Computed values

a-InGaZnO (In:Ga:Zn = 5:1:6), Zn atom (bonded to 4 O; 2.78 Å from the defect) at an O vacancy holding one H (charge -1; as H on metal; the missing O was bonded to 2 In and 2 Zn; nearest metals In at 1.6 Å, In at 1.9 Å, In at 2.5 Å, Zn at 2.5 Å and Zn at 2.8 Å) by r2SCAN meta-GGA (remark: not checked against measurements; a learned potential made the glass; it may ionize in a larger cell; metals trap two of the electrons, and in HSE06 such forms are almost never as stable as charge +1; includes a lasting rearrangement of the glass; without the cell's charged background, about 0.2 eV higher per unit of positive charge; with the core hole its sign may differ) => initial-state contribution to the Zn 1s binding energy shift from the average over Zn atoms in the defect-free film 0.37 eV, Zn 1s binding energy shift in the initial-state approximation, relative to the same atom without the defect 0.38 eV
reaction PHBr(g) + e⁻ → PBr(g) + H⁻(g) by PBE0-D3(BJ)//ωB97X-D3(BJ) (remark: not checked against measurements) => thermodynamic energy threshold E_thr at 0 K 2.39 eV
Sb-doped Ge (Fd-3m, 2.0×10²⁰ cm⁻³, 0.463 at.% substitutional Sb), periodic array of neutral dopants, at the undoped r2SCAN lattice, no spin-orbit coupling, conduction band edge taken at L by LAK on r²SCAN geometries (remark: not checked against measurements; the sampled k-points may miss some valleys) => Fermi level relative to the conduction band minimum 0.193 eV
transition state 1 of the SiH₂(OH)-GeH₃ + HF₂⁻ reaction in water (Si–Ge scission, cluster model of SiGe), 3 further explicit waters, etchant at 1 mol/L, associative path; at this point: Si-F forms and 2 H transfers by ωB97M-V/SMD//B3LYP-D4 => Wiberg bond order (WBO) of the silicon–germanium bond to the leaving group 0.95, charge of the central Si in Knizia's intrinsic atomic orbital scheme 0.90 e, IAO charge on the leaving Ge 0.17 e, WBI(Si–F, forming) 0.14
single Na impurity atom in fluorosilicate glass (FSG) (SiOF) with 7% F, charge +1, Fermi level at mid-gap, mean over cells' lowest sites by HSE06 on r²SCAN geometries (remark: not checked against measurements; the glass is a bond-switching model) => E_sol (ref. free Na atom) -3.10 eV
cubic Pt (space group Fm3̄m), free-standing wire, 1.25 nm across and running along [100],, 32 atoms per repeat, 300 K, current along the wire by PBEsol + non-self-consistent spin-orbit coupling (remark: not checked against measurements) => ballistic conductance G_b 10.5 G₀, G_ballistic/A 0.662 ×10¹⁵ S/m², conductance per unit cross section relative to bulk in the ballistic limit 0.376, conductivity relative to bulk at the same constant relaxation time 0.147
bare copper(111) versus amorphous HfO₂, OH coverage 6.7 nm⁻², initial uptake of HfI4 after the inhibitor bis(dimethylamino)dimethylsilane (100 Pa; a layer with a one-molecule gap in each cell wherever it stays), precursor at 10 Pa by transition-state theory on rev-vdW-DF2//r²SCAN+rVV10 (no better than guessing on published processes) (remark: this method missed its lab check on sticking probabilities; first steps on ideal surfaces, not a film's selectivity; one patch of a glass that a learned potential made; this approach missed its lab check on selectivity; uptake on Cu(111) may be too high; uptake on HfO2 is rough) => log10[uptake rate on Cu(111) / uptake rate on HfO₂] at 150 °C 0.0, log10[uptake rate on Cu(111) / uptake rate on HfO₂] at 250 °C 0.0, log10[uptake rate on Cu(111) / uptake rate on HfO₂] at 350 °C -0.6
amorphous MoO₃ with 4.1 × 10¹⁴ OH/cm² (model of Mo native oxide), reaction O-H* + Hf(OiPr)4 → O-Hf(OiPr)3* + iPrOH (Hf(OiPr)4 = tetraisopropoxohafnium), 1.46 nm² cell, gas at 10 Pa by transition-state theory on optB88-vdW//r²SCAN+rVV10 (remark: r2SCAN+rVV10 missed its lab check on sticking probabilities; an upper limit; no saddle was found; one patch of a glass that a learned potential made; with estimated vibrations) => log10 of the reaction probability at 250 °C 0.0
Mo(110)-(2×1) with 0.5 ML of O in threefold hollow sites, Si atom (bonded to 3 C and Cl) of intact adsorbed SiMe3Cl, coverage 0.89 per nm² by RPBE ΔSCF on r²SCAN+rVV10 geometries (remark: its lab check passed, but had no case like this; at best metastable, as a reacted form is lower) => silicon 2p3/2 electron binding energy below the Fermi level after calibration against a single experimental peak 101.35 eV
Ru–Lu pair (neutral atoms, isolated), lowest electronic state found, head-on collision, by centre-of-mass energy by scalar-relativistic CCSD(T) (remark: not checked against measurements; less sure, as one determinant describes the pair poorly) => apsis of the collision at 1 eV 1.713 Å, apsis of the collision at 3 eV 1.652 Å, apsis of the collision at 10 eV 1.526 Å
tetragonal (P42/nmc) HfO2 with La on 6.25% of the cation sites and compensating vacancies on 1.56% of the O sites, clamped to the polar phase's (111) plane at -3% biaxial strain, in its own lowest orientation, one quasi-random Hf30La2O63 cell by DFT (PBEsol) (remark: the same calculation in r2SCAN+rVV10 missed its lab check; the tetragonal cell is distorted, and is tetragonal only on average) => mean static relative permittivity at constant strain 34.7, static relative permittivity perpendicular to the film plane, strain held fixed, 4-fold axis inclined about 55° to the normal 44.7, lowest principal static dielectric constant at constant strain 27.0, intermediate principal value of the clamped static dielectric tensor 28.0, largest principal static dielectric constant at fixed strain 49.0
gas-phase dissociation Co(CO)2(NO)(CNMe)⁺ → Co(CO)(NO)(CNMe)⁺ + CO, CNMe: methyl isocyanide by ωB97M-V//ωB97X-D3(BJ) (remark: not checked against measurements; far from the other functionals; spin-contaminated) => energy of dissociation at 0 K 0.83 eV